Calculations on monoclinic Sc2SbAsSe4Te2 in Pm, monoclinic with LDA yield an electron effective mass of 0.48 electron masses.
Calculations on monoclinic HgCd3Mg2Te6 in C2, monoclinic with PBE+D3 yield an electron effective mass of 0.09 electron masses.
Calculations on rhombohedral TaNaO3 in R-3, rhombohedral with PW91 yield an electron effective mass of 2.24 electron masses.
With r²SCAN+rVV10, we obtain for rhombohedral BiNbLi2O6 in R3, rhombohedral an electron effective mass of 0.68 electron masses.
With PBE+D3(BJ), we obtain for a sheet of WMoS4 in Cm (1 layer) (remark: doubtful) an electron effective mass of 0.44 electron masses.
Calculations on a nanosheet of trigonal ordered SnSe0.5S1.5 in P-3m1, trigonal (3 layers) with r²SCAN+D3(BJ) yield an electron effective mass of 0.37 electron masses.
With PBEsol, we obtain for a nanosheet of rhombohedral ordered In0.5Ga0.5S in R3m, rhombohedral (3 layers) an electron effective mass of 0.21 electron masses.
With r²SCAN, we obtain for monoclinic In6P4SbAs in Cm, monoclinic an electron effective mass of 0.04 electron masses.
With GLLB-SC, we obtain for a nanosheet of alpha-MoTe2 (2 layers) an electron effective mass of 0.55 electron masses.
Calculations on MgSiO3 in C2/m with LDA yield an electron effective mass of 0.39 electron masses.
With r²SCAN, we obtain for a nanosheet of ordered MoTe0.25S0.75Se an electron effective mass of 0.51 electron masses.
With SCAN, we obtain for orthorhombic TiAg2KCsTe4 in Pma2, orthorhombic an electron effective mass of 1.03 electron masses.